Formula & Symmetry & System & Theory & Remark & Result \\
\hline
Ga2RuHf3 & P4/mmm & - & r²SCAN & - & theoretical density 12.12 g/cm³; average nearest-neighbor distance 2.841 angstrom; length of lattice vector a 3.422 angstrom; unit cell dimension c 9.078 angstrom; average Ga-site bond length (8 nearest neighbors) 2.864 angstrom \\
Al4TaTi & Amm2 & - & HSE & - & calculated bandgap energy 0.00 eV \\
Mg2CdZn2Se5 & I-4m2 & - & GGA-PBEsol & - & K0 55 GPa \\
AlSc3O6 & R-3 & - & MACE-MPA-0 (machine-learned potential) & without LO-TO splitting & maximum zone-center phonon frequency (no LO-TO splitting) 644 cm^-1 \\
CaV2Ga4 & I4/mmm & - & GGA-PBEsol & without LO-TO splitting & maximum zone-center phonon frequency (no LO-TO splitting) 277 cm^-1 \\
Fe6TiTa3Sc2 & I4mm & - & PET-OMat-S (machine-learned potential) & - & transverse sound velocity vt of the polycrystalline aggregate 2.873 km/s; Debye temperature from elastic constants 392.9 K \\
Cu2BeGeSe4 & I-42m & - & r²SCAN & - & length of lattice vector a 5.382 angstrom; unit cell dimension c 11.21 angstrom; theoretical density 5.364 g/cm³; average nearest-neighbor distance 2.319 angstrom \\
HfRb2Br6 & I4/m & - & GGA-PBEsol & - & theoretical density 4.605 g/cm³; average nearest-neighbor distance 2.818 angstrom; length of lattice vector a 7.461 angstrom; unit cell dimension c 10.74 angstrom; average Hf-site bond length (6 nearest neighbors) 2.600 angstrom \\
Zr3S3Se2Te & P3m1 & -1.6% biaxial strain in the (0001) plane & r²SCAN+D3(BJ) & - & average volume per atom 24.3 A^3/atom \\
Ag4LiBr5 & I4/m & - & r²SCANh & - & calculated minimum direct band gap 3.257 eV \\
Pb2GeSn & R-3m & - & HSE & - & N(E) within ~0.2 eV of EF 0.136 states/eV per atom \\
GaCuRhTi & F-43m & - & rMS-RPBEl & - & calculated bandgap energy 0.00 eV \\
Zn4Se3Te & Cm & - & HSE & - & average volume per atom 24.6 A^3/atom \\
Ta4N3 & I4/mmm & - & r²SCAN+D3(BJ)-ATM+SOC & - & average volume per atom 11.7 A^3/atom \\
CsK2InCl6 & R3 & - & r²SCAN & - & lowest Γ-point phonon frequency excluding acoustic modes (imaginary reported as negative) 38.79 cm^-1 \\
Ga3AlZn4Y2 & C222 & - & r²SCAN & - & N(E) within ~0.4 eV of EF 0.232 states/eV per atom; highest Gamma-point phonon wavenumber of the calculated cell 293.3 cm^-1; enthalpy of mixing ΔH_mix from the I4/mmm end members YZn2Ga2 and YZn2Al2 -0.649 meV per atom \\